formula & case & functional & net Bader charge on the adsorbate's original atoms [e] & work function change on adsorption [eV] \\
\hline
H2O2 adsorbed on bare Ta(110) & coverage 0.81 per nm², reacted: split into 2 × OH (on Ta), 1 O-O bond opened & r²SCAN+rVV10 & -1.46 & -0.75 \\